Calculated properties

Task: estimate the r2SCAN result for Ca5ScZn6 (space group Cmmm).
Answer: CIELAB lightness L* 76, a* coordinate in CIELAB color space 1, CIELAB b* -3 and CIELAB chroma C* 3

Q: What does r2SCAN give for BaPd2SnP (space group P4/nmm)?
A: The CIELAB lightness L* is 79, the a* coordinate in CIELAB color space is -1, the CIELAB b* is 39 and the CIELAB chroma C* is 39.

Q: What does r2SCAN give for Hf4Cu2Zn5 (space group P2/m)?
A: The CIELAB lightness L* is 79, the a* coordinate in CIELAB color space is 4, the CIELAB b* is 5 and the CIELAB chroma C* is 6.

Q: What does r2SCAN give for Sc2WC3 (space group Pbam)?
A: The CIELAB lightness L* is 70, the a* coordinate in CIELAB color space is 5, the CIELAB b* is 3 and the CIELAB chroma C* is 6.

Q: What does r2SCAN give for Co3NiN (space group Pm-3m)?
A: The CIELAB lightness L* is 76, the a* coordinate in CIELAB color space is 0.00, the CIELAB b* is 2 and the CIELAB chroma C* is 2.

Q: What does r²SCAN+rVV10 give for NaPbBi (space group Cmc21)?
A: The CIELAB lightness L* is 80, the a* coordinate in CIELAB color space is -1, the CIELAB b* is -5 and the CIELAB chroma C* is 5.

Q: What does r2SCAN give for Cu2AuGaSe4 (space group I-42m)?
A: The CIELAB lightness L* is 37, the a* coordinate in CIELAB color space is -3, the CIELAB b* is -25 and the CIELAB chroma C* is 25.

Q: What does r²SCAN+rVV10 give for LiY2Te3 (space group Immm)?
A: The CIELAB lightness L* is 54, the a* coordinate in CIELAB color space is -2, the CIELAB b* is -10 and the CIELAB chroma C* is 10.